{"compound": "the gas-phase oxidative addition RhCl(PF3) + CH4 → RhH(CH3)Cl(PF3)", "method": "r2SCAN-D4//ωB97X-D3(BJ)", "remark": "the same calculation in ωB97M-V missed its lab check on activation energies", "298 K activation enthalpy for the triplet channel measured from the separated-reactant asymptote [kJ/mol]": 60.4}
{"compound": "elementary step cyclo[C(CH2CH2)CHCHCHCH]* → cyclo[C(CHCH2)CHCHCHCH]* + H* on the Mo(110) surface", "method": "RPBE//rev-vdW-DF2", "Ea from the adsorbed reactant [eV]": 0.25}
{"compound": "Si(100)-(2×1), with one H on each dimer atom", "system": "C atom (in C6H18N3Sn; bonded to 3 H and N; one of 6 alike) of reacted Sn(NMe2)4 (split into C6H18N3Sn (on Si) and C2H6N (on Si)), coverage 0.85 per nm²", "method": "HSE06 ΔSCF on r2SCAN+rVV10 geometries", "remark": "not checked against measurements; other products may be lower", "XPS chemical shift of C 1s relative to carbon bonded to 3 H and N in gaseous tetrakis(dimethylamino)tin [eV]": -0.94}
{"compound": "splitting of CH3N(C)CH* into co-products CH3NC* and CH* on the (110) face of tungsten", "method": "rev-vdW-DF2", "d(N–C) at the transition state for the bond being cleaved [Å]": 1.88, "ν‡ (magnitude of the imaginary frequency, fixed slab) [1/cm]": 502, "net atomic Bader charges summed over the adsorbate in the transition state [e]": -1.67, "zero-point vibrational energy correction to the forward reaction barrier [eV]": -0.11}